| compound | symmetry | case | functional | remark | result |
|---|---|---|---|---|---|
| amorphous SiO2 with an OH coverage of 4.1 nm⁻² | - | etch step (*O)SiF3 + HF(g) → *OH + SiF4(g) (HF breaking the last Si-O back bond; once the site has reacted with 2 HF), bonded neighbors of one Si in the initial state: F (1.57 Å), F (1.57 Å), F (1.57 Å), O (1.59 Å), lateral cell area 1.45 nm² | RPBE//r2SCAN+rVV10 | r2SCAN+rVV10 missed its lab check on barriers; one patch of a glass that a learned potential made; one site of one small amorphous model; the surface is metastable, as it has a lower form | barrier height measured from the adsorbed state 1.54 eV; transition-state energy relative to the separated reactants 1.13 eV; transition-state energy relative to the adsorbed products 1.14 eV |
| ZnGaInO4 | P2/m | pair made of the hydrogen interstitial and a gallium vacancy (H_i–V_Ga), ordered cations, spin moment of 1 μB in the -1 charge state and 0 μB in the -2 charge state | r2SCAN + one-dimensional multiphonon theory with HSE06 coupling | one charge is never the lowest (negative U); from an extrapolated curve; near or past the s-wave limit, so it only shows fast capture; depends on where the coupling is taken; such values missed their lab check badly, and real capture can be far faster | hole-capture cross section of the -2 charge state at 300 K, direct multiphonon process 4.7e-14 cm² |
| Al solute at the Σ5(310)[001] STGB in bcc Mo | - | solute swapped for a Mo atom 2.1 Å from the plane of the boundary, one per 0.78 nm² of boundary area | DFT (r2SCAN) | this method missed its lab check | segregation energy relative to a substitutional site in bulk Mo (negative = favorable segregation) 0.04 eV |
| Al(NMe2)3 adsorbed on hydroxylated monoclinic HfO2(-111), with 2.3 terminal OH and 2.3 bridging OH per nm² | - | coverage 0.76 per nm², intact | r2SCAN+rVV10 | not checked against measurements; counts from the monomer, though the vapour can be largely dimers | adsorption energy (negative if bound) -3.57 eV |
| clean (0001) facet of Ru | - | reaction Hf(NMe2)4 → C8H23HfN4* + H* (by C-H scission; Hf(NMe2)4 = tetrakis(dimethylamido)hafnium) at a full inhibitor layer of butanethiol (bound by BuSH → C4H9S* + ½ H2; 5.7 per nm²), less one molecule per cell,, 1.57 nm² supercell | r2SCAN+rVV10 | not checked against measurements; an unconfirmed saddle | transition-state energy relative to the separated reactants 1.55 eV; barrier height measured from the adsorbed state 2.22 eV; E_TS(inhibited) − E_TS(uninhibited), each at its best site 5.13 eV |
| Si(110) slab with one H adsorbed on each Si atom of the top layer | - | reaction aniline → NHPh* + H* (by N-H scission, opening one of the surface's Si-Si bonds), 1.25 nm² supercell | ωB97M-V//r2SCAN+rVV10 | not checked against measurements | reaction energy to the adsorbed products, relative to the separated reactants -0.22 eV |
| amorphous Si3N4 with 4.3 NH2 and 4.3 NH per nm² | - | reaction [C6H5S]* + HfCp(NMe2)3 → NMe2* + [C6H5S]Hf(C5H5)(NMe2)2 (HfCp(NMe2)3 = (cyclopentadienyl)tris(dimethylamido)hafnium) at a full inhibitor layer of benzenethiol (bound by PhSH + NH2* → C6H5S* + NH3; 3.4 per nm²), 1.16 nm² cell, gas at 10 Pa | transition-state theory on HSE06-D3(BJ)//r2SCAN+rVV10 | not checked against measurements; from a constrained structure, not a true saddle; its edge-sharing tetrahedra may be unusually reactive; one patch of a glass that a learned potential made; the slab has a lower form; with estimated vibrations | Arrhenius activation energy of the reaction from the adsorbed state at 250 °C 5.81 eV; log10 k_fwd (k_fwd in s⁻¹, adsorbed reactant) at 250 °C -44.9; decadic logarithm of the reaction probability per incident molecule at 250 °C -57.6 |
| SiH2I2* → SiHI2* + H* on the Si-terminated tetragonal WSi2(112) surface | - | - | optB88-vdW//rev-vdW-DF2 | the same calculation in rev-vdW-DF2 missed its lab check | barrier height from the adsorbed reactant to the transition state 0.22 eV; E_a,app (from the gas-phase reactant) -0.48 eV |